First-principles data

Within r2SCAN, the (11-1) surface of Y2O2(O2) in #12 (O termination above O and Y, from the bulk band edges) is found to have an EA of 1.48 eV. Within r2SCAN, the (001) surface of Ca2NiN2 in I4/mmm (ending in Ca over N, from the bulk band edges) is found to have an EA of 1.82 eV. The (010) surface of HgCdTe2 in Pmn21 (ending in half a plane of HgTe over HgTe, from the bulk band edges) was studied in r²SCAN+rVV10, where its EA equals 4.88 eV. the C9H7AgBF4N7 (001) surface in #11 (2 F termination above B, from the bulk band edges) was studied in HSE06, where its EA equals 4.00 eV. The (101) surface of CO2 (carbon dioxide) in #136 (O termination above C, from the bulk band edges) was studied in HSE06, where its EA equals 1.41 eV. the Ta2W2O11 (0001) surface in #166 (O termination above W, from the bulk band edges) was studied in HSE06, where its EA equals 5.75 eV. Within HSE06, the MgGaF5 (010) surface in #20 (2 F termination above Mg, from the bulk band edges) is found to have an EA of 1.09 eV. the V9S8 (001) surface in #1 (V2S2 termination above S, from the bulk band edges) was studied in HSE06, where its EA equals 3.79 eV.